| crystal | space group | case | theory | remark | result |
|---|---|---|---|---|---|
| CuNiSe2S2 | P2/m | - | DFT (PBEsol) | - | density of states N(E) averaged over approximately EF ± 0.2 eV 0.543 states/eV per atom |
| As2S2Se | I41md | - | r2SCAN+D3(BJ) | doubtful | harmonic mean of the directional hole effective masses 0.812 m0 |
| ZrGeTe | P4/nmm | phosphorus-for-tellurium substitution (P(Te)), sublattice concentration 1/8 | DFT (PBE) | doubtful | c-axis lattice parameter 8.748 Å; per-atom volume change ΔV/V0 -1.672 % |
| PtPdGe | Pm | - | DFT (PBE) | doubtful: it includes the strain energy of another functional's geometry | heat of formation -0.45 eV per atom |
| Bi3Se4 | R-3m | antimony-for-bismuth substitution (Sb(Bi)) (site 1 of 2), sublattice concentration 1/12 | r2SCAN+rVV10 | doubtful: it includes the strain energy of another functional's geometry | substitution energy E_sub 0.40 eV |
| Bi4AsTe4Cl | C2/m | freestanding sheet, 2 ML | PBE+D3(BJ) | - | ionization energy 4.72 eV |
| HfTaC2 | R-3m | Cl substituting for C, 1 in 14 | DFT (PBE) | - | lattice constant a 3.255 Å; c-axis lattice parameter 15.99 Å; mean distance between the dopant and its 6 nearest neighbours 2.535 Å; per-atom volume change ΔV/V0 3.474 % |
| ZrTiO4 | - | (100) film, about 8 Å thick, with S for the outermost O | DFT (PBE) | - | electron affinity 4.53 eV |
| NbTiGe2Si2 | C2 | (100)-oriented surface, 8.5 Å thick film | DFT (PBE) | - | electron work function 4.21 eV |
| TiZrHf2O8 | Pmm2 | - | vdW-DF-cx | - | heat of formation -3.48 eV per atom |
| BiSbSTe2 | R3m | freestanding sheet, 3 ML | hybrid DFT (HSE06) | - | calculated Eg (direct) 0.188 eV |
| SnZr2HfO8 | P-1 | - | SevenNet-l3i5 (machine-learned potential) | - | heat of formation -2.93 eV per atom |
| 3C-SiC | F-43m | Al substituting for Si, 1 in 27 | DFT (PBE) | doubtful: the moment doesn't fit the electron count, so bands are partly filled on this k-mesh | total magnetization of the cell 0.727 μ_B; maximum site-projected spin moment 0.023 μ_B |
| LaB6 | Pm-3m | (110)-oriented surface, 5.8 Å thick film | DFT (LDA) | - | density of states N(E) averaged over approximately EF ± 0.2 eV 0.457 states/eV per atom |
| AuMg3 | P-3c1 | (0001)-oriented surface, 4.3 Å thick film | EAM (force field) | - | γ_surf 0.48 J/m2 |
| PtSSe | P3m1 | neutral vacant platinum site (Va(Pt)) (site 3 of 4), relative to the pure elements, supercell of 36 atoms | r2SCAN+rVV10 | doubtful: it relaxed to a cell whose proportions differ from the given one's by over 8% | formation energy E_f 3.83 eV |
| ZnGeSn2O6 | R3 | - | DFT (PBEsol) | - | volume per atom 12.0 A^3/atom |
| SnGe | Pmma | (100) surface, 8.6 Å film, hydrogen-capped | DFT (PBEsol) | - | slab thickness between the outermost non-H nuclei 6.527 Å; d_min (non-H atoms only) 2.451 Å |
| ZrSSe | P3m1 | freestanding sheet, 2 ML | vdW-DF-C09 | doubtful | electron affinity 5.16 eV |
| AlGaN2 | - | film, in (11-20) orientation,, ~8 Å thick, outermost Al replaced by In | GLLB-SC | - | calculated Eg (direct) 2.938 eV |
| Al5NiPt2Ru2 | P4mm | - | DFT (PBE) | - | bulk elastic modulus 186 GPa |
| TiNbO4 | Pnc2 | (010) surface, 4.7 Å film | DFT (PBE) | - | electron work function 4.31 eV |
| α-CsCl | Pm-3m | neutral Cl interstitial, 32-atom cell, Cl-rich | DFT (PBEsol) | - | formation energy E_f 1.15 eV |
| AlGaNP | P3m1 | tellurium-for-phosphorus substitution (Te(P)) (next to 1 Al and 3 Ga), biaxially strained by -1% in the ordered crystal's own (0001) plane, 1 out of 8 | DFT (LDA) | - | lattice constant a 3.420 Å; c-axis lattice parameter 11.62 Å; mean distance between the dopant and its 4 nearest neighbours 2.556 Å; per-atom volume change ΔV/V0 1.934 % |